Calculations on BaSb2O6 (P-31m) with the study of doping limits (r2SCAN, against HSE06's band edges) yield an n-type doping limit below the conduction band minimum of -0.79 eV. With the study of doping limits (r2SCAN, against HSE06's band edges), we obtain for CsTmSiS4 (P212121) an n-type doping limit below the conduction band minimum of 0.86 eV and a p-type Fermi-level pinning energy above the valence-band maximum of 0.05 eV. Calculations on Ba3Ga4O9 (P-1, no. 2) with the study of doping limits (r2SCAN, against HSE06's band edges) yield an n-type doping limit below the conduction band minimum of 0.04 eV and a p-type Fermi-level pinning energy above the valence-band maximum of 1.10 eV. With the study of doping limits (r2SCAN, against HSE06's band edges), we obtain for huanzalaite (MgWO4) an n-type doping limit below the conduction band minimum of -0.07 eV and a p-type Fermi-level pinning energy above the valence-band maximum of 1.52 eV. Calculations on AgCd2AlTe4 (I-42m, no. 121) with the study of doping limits (r2SCAN+rVV10, against HSE06's band edges) yield an n-type doping limit below the conduction band minimum of 0.66 eV and a p-type Fermi-level pinning energy above the valence-band maximum of 0.37 eV. Calculations on BaZnP2O7 (P-1) with the study of doping limits (r2SCAN, against HSE06's band edges) yield an n-type doping limit below the conduction band minimum of 1.72 eV and a p-type Fermi-level pinning energy above the valence-band maximum of 1.12 eV. With the study of doping limits (r2SCAN+rVV10, against HSE06's band edges), we obtain for Mg2In2Se5 (P-3m1, no. 164) an n-type doping limit below the conduction band minimum of -0.02 eV, a p-type Fermi-level pinning energy above the valence-band maximum of 0.86 eV and a larger of the n-type and p-type doping limits of 0.86 eV. Calculations on Li4Sc2O5 (Cmmm, no. 65) with the study of doping limits (r2SCAN, against HSE06's band edges) yield an n-type doping limit below the conduction band minimum of 0.68 eV, a p-type Fermi-level pinning energy above the valence-band maximum of 0.82 eV and a lower of the n-type and p-type doping limits of 0.68 eV. Calculations on Ga2Te5 (I4/m, no. 87) with the study of doping limits (r2SCAN, against HSE06's band edges) yield an n-type doping limit below the conduction band minimum of 0.38 eV and a p-type Fermi-level pinning energy above the valence-band maximum of 0.14 eV. With the study of doping limits (r2SCAN, against HSE06's band edges), we obtain for AgZn2GaSe4 (I-42m, no. 121) an n-type doping limit below the conduction band minimum of 0.428 eV and a p-type Fermi-level pinning energy above the valence-band maximum of 0.39 eV. With the study of doping limits (r2SCAN+rVV10, against HSE06's band edges), we obtain for N4S4O2 (P2_1/c, no. 14) an n-type doping limit below the conduction band minimum of 0.29 eV and a p-type Fermi-level pinning energy above the valence-band maximum of 0.94 eV. With the study of doping limits (r2SCAN+rVV10, against HSE06's band edges), we obtain for ordered GeTe0.5S0.5 (R3m, no. 160) an n-type doping limit below the conduction band minimum of 0.69 eV. Calculations on ordered Hg0.5Zn0.5Se0.5S0.5 (R3m, no. 160) with the study of doping limits (r2SCAN+rVV10, against HSE06's band edges) yield an n-type doping limit below the conduction band minimum of -0.34 eV, a p-type Fermi-level pinning energy above the valence-band maximum of -0.18 eV and a larger of the n-type and p-type doping limits of -0.18 eV. With the study of doping limits (r2SCAN+rVV10, against HSE06's band edges), we obtain for CuAlTe2 (I-42d, no. 122) an n-type doping limit below the conduction band minimum of 1.44 eV and a p-type Fermi-level pinning energy above the valence-band maximum of -0.32 eV. With the study of doping limits (r2SCAN, against HSE06's band edges), we obtain for ZnGa4As4S (R3m) an n-type doping limit below the conduction band minimum of 0.38 eV, a p-type Fermi-level pinning energy above the valence-band maximum of -0.38 eV and a larger of the n-type and p-type doping limits of 0.38 eV. Calculations on BaCu2Te2 (Pnma, no. 62) with the study of doping limits (r2SCAN, against HSE06's band edges) yield an n-type doping limit below the conduction band minimum of 1.095 eV and a p-type Fermi-level pinning energy above the valence-band maximum of -0.56 eV. With the study of doping limits (r2SCAN+rVV10, against HSE06's band edges), we obtain for Ag2CdGeTeSe3 (Cm, no. 8) an n-type doping limit below the conduction band minimum of 0.13 eV, a p-type Fermi-level pinning energy above the valence-band maximum of 0.05 eV and a lower of the n-type and p-type doping limits of 0.05 eV. Calculations on Li2ZnSnS4 (I-42m, no. 121) with the study of doping limits (r2SCAN, against HSE06's band edges) yield an n-type doping limit below the conduction band minimum of 0.65 eV, a p-type Fermi-level pinning energy above the valence-band maximum of 0.97 eV and a larger of the n-type and p-type doping limits of 0.97 eV. Calculations on La2Sn2O7 pyrochlore with the study of doping limits (r2SCAN, against HSE06's band edges) yield an n-type doping limit below the conduction band minimum of 0.11 eV and a p-type Fermi-level pinning energy above the valence-band maximum of 0.99 eV. With the study of doping limits (r2SCAN+rVV10, against HSE06's band edges), we obtain for ordered Cd0.125Zn0.875Se (F-43m, no. 216) an n-type doping limit below the conduction band minimum of -0.02 eV and a p-type Fermi-level pinning energy above the valence-band maximum of -0.38 eV. Calculations on chalcopyrite BeGeAs2 with the study of doping limits (r2SCAN, against HSE06's band edges) yield an n-type doping limit below the conduction band minimum of 0.14 eV, a p-type Fermi-level pinning energy above the valence-band maximum of -0.46 eV and a lower of the n-type and p-type doping limits of -0.46 eV. With the study of doping limits (r2SCAN+rVV10, against HSE06's band edges), we obtain for CuAlGeSe4 (I-4, no. 82) an n-type doping limit below the conduction band minimum of 0.66 eV and a p-type Fermi-level pinning energy above the valence-band maximum of 0.33 eV. Calculations on La3NbO7 (Cmcm, no. 63) with the study of doping limits (r2SCAN, against HSE06's band edges) yield an n-type doping limit below the conduction band minimum of 0.08 eV and a p-type Fermi-level pinning energy above the valence-band maximum of 1.47 eV. With the study of doping limits (r2SCAN, against HSE06's band edges), we obtain for diamond-cubic Ge an n-type doping limit below the conduction band minimum of -0.43 eV and a p-type Fermi-level pinning energy above the valence-band maximum of -1.67 eV.